1. monoclinic ZrO2 [P21/c], vacancy of O, on the O site with 3 Zr neighbours at a mean 2.09 Å, net spin 1 μB at charge +1 and 0 μB at charge 0, in a metastable form at charge 0: HISS (remark: such barriers missed their lab check, and real ones can be far lower) classical capture barrier from the configuration-coordinate curves (electron capture at charge +1) 0.06 eV, Marcus capture barrier (electron capture at charge +1) 0.04 eV
2. an N dangling bond (backed by two Si) near the interface of Si3N4 on Si(001), 4.1 Å into the amorphous Si3N4 from interface 2, total charge 0, reaction: N• + H2 → N-H + H: r²SCAN+rVV10 (remark: one path at one site in one model; the start was held apart, and is no minimum; the H2 is bound to the site; the released atom ends up bonded, not free; a doubtful saddle; no saddle lies above both ends; a carrier stays in the bands, so the reacting atoms have another charge; not checked against measurements) forward barrier 0.00 eV